At the r²SCAN+rVV10 level, a surface Ti atom (bonded to 8 Si, and to Cl of the adsorbate; level with the adsorbate-free surface's top heavy atom; one of 2 alike) beside reacted TaCl5 (split into Cl4Ta (on Si and Ti) and Cl (on Ti)) on bare C54-phase TiSi2(001) (coverage = 0.64/nm2) (remark: the thin slab distorts; the surface is metastable, as it has a lower form; other products may be lower) shows a minimum Ti–Si bond length of 2.56 Å, a longest Ti–Si bond length of 2.83 Å and a bond length between surface Ti and adsorbate Cl of 2.90 Å.